Within DFT-r2SCAN, diffusion of the pair of substitutional P and a vacancy on Rh sites along the Σ3 (112)[1-10] symmetric tilt grain boundary in CsCl-type RhAl (remark: not checked against measurements) is found to have a defect formation energy at the boundary minus that of the same defect in bulk RhAl of -1.85 eV.